DFT results

| Compound | Case | Theory | Remark | Harmonic ν_max of H [cm-1] | Bader charge of H [e] |
|---|---|---|---|---|---|
| hydrogen substituting for oxygen (H_O) in a-InGaZnO4 at a low density of 4.75 g/cm³ | -1 charge state, H–In bond lengths 1.85 Å and 2.04 Å, shortest H···O distance 2.77 Å | r2SCAN | a learned potential made the glass; this method's wavenumbers just missed their lab check | 1401 | -0.45 |